crystal; space group; functional; theoretical E_g (incl. any SOC shift) − small electron polaron level depth [eV]
SnWO4; P21/c; derived from HSE06, and from the study of self-trapping (r2SCAN, with the carrier's self-interaction removed), with any spin-orbit correction; 1.73
Ca5Zn7Mo6O30; P1; derived from HSE06, and from the study of self-trapping (r2SCAN, with the carrier's self-interaction removed), with any spin-orbit correction; 1.92